First-principles data

RuCoSrGe₂ (100) surface (I-4m2), d_slab = 4.1 Å by HSE06 hybrid DFT => density of states within about 0.2 eV of the Fermi level 0.342 states/eV per atom, spin polarisation near the Fermi level 26.08 %, largest spin moment on one atom 1.941 μB
Sc₅GeTe₄ (100) surface (I4/m), d_slab = 9.1 Å by r2SCAN meta-GGA => density of states within about 0.2 eV of the Fermi level 0.615 states/eV per atom
Sr₄Ba₅ (100) surface (I4/mmm), d_slab = 21.5 Å by HISS => density of states within about 0.2 eV of the Fermi level 1.198 states/eV per atom
Ta4Co5, (100) film, about 12 Å thick ({110} on the underlying cubic axes), with Rh for the outermost Co by rev-vdW-DF2 => density of states within about 0.2 eV of the Fermi level 0.806 states/eV per atom
NiLu (010) surface (Pnma), d_slab = 4.0 Å by r2SCAN meta-GGA => density of states within about 0.2 eV of the Fermi level 0.466 states/eV per atom
ZrTi2Se6 (C2/m), sheet, 1 layer by rev-vdW-DF2 => density of states within about 0.2 eV of the Fermi level 0.263 states/eV per atom
MoTa (010) surface (C2/m), d_slab = 6.8 Å by r2SCAN meta-GGA => density of states within about 0.2 eV of the Fermi level 0.970 states/eV per atom
Au₂YMg₂ (100) surface (I4/mmm), d_slab = 8.1 Å by WC (remark: doubtful) => density of states within about 0.2 eV of the Fermi level 0.558 states/eV per atom
WNb₄Si₃ (101) surface (I4/mcm), d_slab = 9.0 Å by r2SCAN meta-GGA => density of states within about 0.2 eV of the Fermi level 0.487 states/eV per atom
CoZrSi (010) surface (Pnma), d_slab = 7.6 Å by SG4 => density of states within about 0.2 eV of the Fermi level 0.885 states/eV per atom
PtZr₂Ge₂ (100) surface (P4/mbm), d_slab = 9.8 Å by DFT (PBEsol) => density of states within about 0.2 eV of the Fermi level 0.660 states/eV per atom
Cu₂GeSeTe₂ (100) surface (Imm2), d_slab = 8.5 Å by rVV10 (remark: doubtful) => density of states within about 0.2 eV of the Fermi level 0.347 states/eV per atom
PdIrLa₂ (110) surface (Fm-3m), d_slab = 7.6 Å by rev-vdW-DF2 (remark: doubtful) => density of states within about 0.2 eV of the Fermi level 0.631 states/eV per atom
nickel phosphorus triselenide (C2/m), two-dimensional crystal, 2 monolayers by rVV10 (remark: not the ground state) => density of states within about 0.2 eV of the Fermi level 0.436 states/eV per atom, spin polarisation near the Fermi level 7.70 %, largest spin moment on one atom 1.111 μB
PdCu3 (I4/mmm) by DFT-LDA => density of states within about 0.2 eV of the Fermi level 0.333 states/eV per atom, mean Fermi velocity 7.855 10⁵ m/s
Zn₂LaMg₂ (I4/mmm) by r2SCAN meta-GGA => density of states within about 0.2 eV of the Fermi level 0.780 states/eV per atom
Y₅N (11-20) surface (R-3m), d_slab = 6.9 Å by WC => density of states within about 0.2 eV of the Fermi level 1.316 states/eV per atom
HgGd (110) surface (Pm-3m), d_slab = 13.1 Å by r2SCAN meta-GGA => density of states within about 0.2 eV of the Fermi level 0.721 states/eV per atom, spin polarisation near the Fermi level 23.68 %, largest spin moment on one atom 7.503 μB
ZnLaCa (I4mm) by DFT (PBEsol) => density of states within about 0.2 eV of the Fermi level 0.817 states/eV per atom, mean Fermi velocity 2.912 10⁵ m/s
Ir₃Si, slab cut parallel to the (101) plane, about 11 Å thick, with rhodium in place of the outermost iridium by HSE06 hybrid DFT => density of states within about 0.2 eV of the Fermi level 0.461 states/eV per atom
Cu₂Ce₂Mg (100) surface (P4/mbm), d_slab = 3.9 Å by LDA (VWN) => density of states within about 0.2 eV of the Fermi level 4.387 states/eV per atom, spin polarisation near the Fermi level 74.71 %, largest spin moment on one atom 0.988 μB
Au₂Tm (001) surface (I4/mmm), d_slab = 4.5 Å by r2SCAN meta-GGA => density of states within about 0.2 eV of the Fermi level 1.171 states/eV per atom, spin polarisation near the Fermi level -81.32 %, largest spin moment on one atom 1.425 μB
ZnTiMg (100) surface (P4/nmm), d_slab = 7.9 Å by DFT (PBEsol) => density of states within about 0.2 eV of the Fermi level 0.885 states/eV per atom
In₂Hf₆N (P-3m1) by DFT-LDA => density of states within about 0.2 eV of the Fermi level 1.020 states/eV per atom